## tetragonal Y4SbS3 (I4/mmm)
PET-MAD-S 1.6 (machine-learned potential) results
remark: without LO-TO splitting
ω_max(Γ): 300 1/cm

## orthorhombic SrCa2O3 (Immm)
rigid-ion Morse (force field) results
remark: without LO-TO splitting
ω_max(Γ): 604 1/cm

## Ta2AlC MAX phase (P63/mmc), -2.4% biaxial strain in the (10-10) plane
PET-OMAD-S (machine-learned potential) results
remark: without LO-TO splitting
ω_max(Γ): 710 1/cm

## monoclinic Rb2SnZn2Te4 (C2/m)
r2SCAN meta-GGA results
remark: without LO-TO splitting
ω_max(Γ): 195 1/cm

## tetragonal TiTaGe (I4/mmm)
r2SCAN meta-GGA results
remark: without LO-TO splitting
ω_max(Γ): 273 1/cm

## rhombohedral Sc2Zn3Ge (R-3m)
HISS results
remark: without LO-TO splitting
ω_max(Γ): 279 1/cm

## InGa2Al2P5 (Imm2)
GFN1-xTB (tight binding) results
remark: without LO-TO splitting
ω_max(Γ): 395 1/cm

## chalcopyrite CuAlSe2, +2.25% uniaxial strain along [110], other dimensions held
PET-OMat-S (machine-learned potential) results
remark: without LO-TO splitting
ω_max(Γ): 340 1/cm

## triclinic MgAs4O8 (P-1)
HSE06 hybrid DFT results
remark: doubtful: it relaxed to a cell whose proportions differ from the given one's by over 8%; without LO-TO splitting
ω_max(Γ): 772 1/cm

## orthorhombic VSi2 (Cmcm), on the lattice of TiSi2
DFT (PBEsol) results
remark: without LO-TO splitting
ω_max(Γ): 402 1/cm

## tetragonal V5Mo2 (I4/mmm), at 5 GPa
r2SCAN meta-GGA results
remark: without LO-TO splitting
ω_max(Γ): 302 1/cm

## cubic NbRhSn (F-43m)
DFT (PBEsol) results
remark: without LO-TO splitting
ω_max(Γ): 224 1/cm

## A15 Fe (Pm-3n), +2.4% biaxial strain in the (001) plane, other dimensions held
DFT (PBEsol) results
remark: without LO-TO splitting
ω_max(Γ): 353 1/cm

## orthorhombic TaNb4Mo (Cmmm), +2% uniaxial strain along [100], other dimensions held
DFT (PBEsol) results
remark: without LO-TO splitting
ω_max(Γ): 226 1/cm

## tetragonal Hf2MnRh (P4/mmm), +0.8% uniaxial strain along [110]
r2SCAN meta-GGA results
remark: without LO-TO splitting
ω_max(Γ): 246 1/cm

## tetragonal Ba4Cl3FAt4 (I-42m)
PET-MAD-S 1.6+D3(BJ) (machine-learned potential) results
remark: without LO-TO splitting
ω_max(Γ): 198 1/cm